Calculated properties

Calculations on Tb2O2Se in P-3m1 with r2SCAN shifted to the HSE06 gap (remark: 4f levels left out) yield a threshold energy for direct absorption of 1 per micrometer of 4.12 eV, a calculated absorption threshold measured from the band-gap energy of 0.99 eV, a threshold energy for direct absorption of 10 per micrometer of 4.81 eV, an α_direct at λ = 589 nm of 0.00 per μm and a η_max of an ideal 0.5 μm thick solar cell (direct transitions only) of 0.1 %. With r2SCAN shifted to the HSE06 gap + spin-orbit coupling, we obtain for trigonal sodium lead scandium chloride (NaPbScCl6) in P-31c a threshold energy for direct absorption of 1 per micrometer of 4.91 eV, a calculated absorption threshold measured from the band-gap energy of 0.01 eV, a threshold energy for direct absorption of 10 per micrometer of 4.91 eV, an α_direct at λ = 589 nm of 0.00 per μm and a η_max of an ideal 0.5 μm thick solar cell (direct transitions only) of 0.0 %. With r2SCAN shifted to the HSE06 gap, we obtain for rhombohedral Ca3Pb(CO3)4 in R32 a threshold energy for direct absorption of 1 per micrometer of 5.91 eV, a calculated absorption threshold measured from the band-gap energy of 0.06 eV, a threshold energy for direct absorption of 10 per micrometer of 5.93 eV, an α_direct at λ = 589 nm of 0.00 per μm and a η_max of an ideal 0.5 μm thick solar cell (direct transitions only) of 0.0 %. With r2SCAN shifted to the HSE06 gap, we obtain for KCuScF6 in C2 a threshold energy for direct absorption of 1 per micrometer of 4.96 eV, a calculated absorption threshold measured from the band-gap energy of 0.05 eV, a threshold energy for direct absorption of 10 per micrometer of 7.66 eV, an α_direct at λ = 589 nm of 0.00 per μm and a η_max of an ideal 0.5 μm thick solar cell (direct transitions only) of 0.0 %. With r2SCAN shifted to the HSE06 gap, we obtain for monoclinic scandium metaphosphate (ScP3O9) in Cc a threshold energy for direct absorption of 1 per micrometer of 7.45 eV, a calculated absorption threshold measured from the band-gap energy of 0.11 eV, a threshold energy for direct absorption of 10 per micrometer of 7.58 eV, an α_direct at λ = 589 nm of 0.00 per μm and a η_max of an ideal 0.5 μm thick solar cell (direct transitions only) of 0.0 %. With r2SCAN+U shifted to the HSE06 gap, we obtain for monoclinic barium silver iron fluoride (BaAgFeF7) in Cc a threshold energy for direct absorption of 1 per micrometer of 3.18 eV, a calculated absorption threshold measured from the band-gap energy of 0.06 eV, a threshold energy for direct absorption of 10 per micrometer of 4.70 eV, an α_direct at λ = 589 nm of 0.00 per μm and a η_max of an ideal 0.5 μm thick solar cell (direct transitions only) of 1.5 %. With r2SCAN+U shifted to the HSE06 gap, we obtain for monoclinic CaLaMnFeO6 in Pc a threshold energy for direct absorption of 1 per micrometer of 3.29 eV, a calculated absorption threshold measured from the band-gap energy of 0.68 eV, a threshold energy for direct absorption of 10 per micrometer of 3.33 eV, an α_direct at λ = 589 nm of 0.00 per μm and a η_max of an ideal 0.5 μm thick solar cell (direct transitions only) of 1.8 %. Calculations on orthorhombic iron tungsten oxide (Fe2WO6) in Pnnm with r2SCAN+U shifted to the HSE06 gap yield a threshold energy for direct absorption of 1 per micrometer of 3.51 eV, a calculated absorption threshold measured from the band-gap energy of 0.33 eV, a threshold energy for direct absorption of 10 per micrometer of 3.74 eV, an α_direct at λ = 589 nm of 0.00 per μm and a η_max of an ideal 0.5 μm thick solar cell (direct transitions only) of 1.3 %.